First-principles data

GaN, F_i-Mn_Ga associate, charge +1, spin 1, about Cs symmetry, nucleus: Mn with 1 F at 1.85 Å and 4 N at 1.87 to 1.91 Å, part of the defect and with the most spin
functional: PBEsol on HSE06 geometries
remark: transition-metal guests' couplings missed their lab check; may be spin-contaminated; the orbital term is left out, and may be large
isotropic ⁵⁵Mn HFC a_iso: -96.6 MHz
axial hyperfine constant b(⁵⁵Mn) (A∥ = A_iso + 2b): 13.3 MHz

cubic diamond (carbon), Mn on a lattice site, charge 0, spin 1/2, about D2d symmetry, nucleus: Mn with 12 C at 1.76 to 2.57 Å, part of the defect and with the most spin
functional: DD-PBE0 on HSE06 geometries
remark: transition-metal guests' couplings missed their lab check; the orbital term is left out, and may be large
isotropic ⁵⁵Mn HFC a_iso: -31.3 MHz
axial hyperfine constant b(⁵⁵Mn) (A∥ = A_iso + 2b): 132 MHz